Simulation summary

| Formula | Space group | lab value | Functional | Index of refraction at 589 nm (excitons included) |
|---|---|---|---|---|
| Ga2YLaO6 | R32 | - | HSE06+BSE | 2.164 |
| Al4SrBaO8 | P1 | - | HSE06+BSE | 1.784 |
| Sn2CdMg3O8 | Pm | - | HSE06+BSE | 1.954 |
| α-PbO2-type GeO2 | - | GeO2 (amorphous): refractive index 1.607 (at 589 nm) | HSE06+BSE | 2.059 |
| columbite-type SnO2 | - | SnO2 (P42/mnm): refractive index 2.1 | HSE06+BSE | 2.139 |
| ZnSiO3 | Amm2 | ZnSiO3 (amorphous): refractive index 1.65 (at 589 nm) | HSE06+BSE | 1.686 |
| cubic BaZrO3 | Pm-3m | - | HSE06+BSE | 2.225 |
| RbLiBr2 | Immm | - | HSE06+BSE | 1.843 |
| MgCa4SrO6 | C2/m | - | HSE06+BSE | 1.981 |
| orthorhombic MgGeN2 | Pna21 | - | HSE06+BSE | 2.237 |
| Ga2LuLaO6 | R32 | - | HSE06+BSE | 2.167 |
| GaYO3 | R-3c | - | HSE06+BSE | 2.156 |
| Ruddlesden-Popper SnBa2O4 | I4/mmm | - | HSE06+BSE | 2.111 |
| langasite-type SnGa5La3O14 | - | - | G0W0+BSE | 1.961 |
| Ba2HfO4 | I4/mmm | - | HSE06+BSE | 2.143 |
| Sr2SiGeH12 | R-3m | - | HSE06+BSE | 2.361 |
| Mg2GeO4 | Fd-3m | refractive index 1.768 (spinel, at 589 nm) | G0W0+BSE | 1.720 |
| Mg2SiGeO6 | C2/m | - | HSE06+BSE | 1.897 |
| Ba3Sr3TiO8 | C2/m | - | HSE06+BSE | 2.053 |
| cubic spinel Zn2GeO4 | - | Zn2GeO4 (hexagonal, R-3): refractive index 1.769 (at 589 nm, in the basal plane) | G0W0+BSE | 1.953 |
| CdMg3Se4 | P-43m | - | HSE06+BSE | 2.622 |
| Al2Ga2ZnMgO8 | Imm2 | - | G0W0+BSE | 1.837 |